NaBiZr2O6 in R3, (10-10) biaxial strain, ε = -1% by MACE-MPA-0+D3(BJ) (machine-learned potential) → strain energy 1.732 meV atom⁻¹, mean in-plane stress (negative in compression) -2.005 GPa
Ni6TaGeSi in P-6 by MACE-MPA-0 (machine-learned potential) → C44 49.39 GPa